Calculated properties

With BEEF-vdW, we obtain for a neutral tungsten vacancy (site 2 of 2) in monoclinic TiNb2WC2 (#6) (24-atom cell, μi = μi(pure element)) (remark: doubtful: it includes the strain energy of another functional's geometry) a ΔEf of 4.3 eV.
With r2SCAN+rVV10+SOC, we obtain for the neutral copper interstitial in monoclinic Ga8Te3Se5 (#6) (32-atom cell, μi = μi(pure element)) (remark: doubtful: it includes the strain energy of another functional's geometry) a ΔEf of 1.8 eV.
Calculations on a neutral Si vacancy (site 4 of 6) in Si6GeSn5 (Cm) (36-atom cell, from the pure elements) with PBEsol yield a ΔEf of 0.6 eV.
With SevenNet-l3i5 (machine-learned potential), we obtain for neutral interstitial iridium in tetragonal Y2IrNi3As4 (#115) (30-atom cell, μi = μi(pure element)) (remark: doubtful: a label or description may not fit the structure that was computed) a ΔEf of 1.6 eV.
With r2SCAN, we obtain for a neutral barium vacancy in tetragonal BaNbAs (#129) (24-atom cell, μi = μi(pure element)) a ΔEf of 2.2 eV.
With PBEsol, we obtain for a neutral zinc vacancy in rhombohedral MgZnAl4O8 (#160) (56-atom cell, μi = μi(pure element)) a ΔEf of 5.1 eV.
Calculations on a neutral magnesium vacancy (next to 3 Se and 1 Te) in monoclinic Mg2Cd4Se3Te3 (#8) (36-atom cell, μi = μi(pure element)) with HSE06 (remark: doubtful: it includes the strain energy of another functional's geometry) yield a ΔEf of 5.2 eV.
With PBEsol, we obtain for a neutral iridium vacancy in tetragonal IrCo2Ni (#119) (32-atom cell, μi = μi(pure element)) a ΔEf of 1.9 eV.